DFT results

Sr2Pt3Ga4Sn (space group P-4m2), neutral Pt vacancy (5-fold site), 30-atom cell, from the pure elements | PBEsol | formation energy 2.21 eV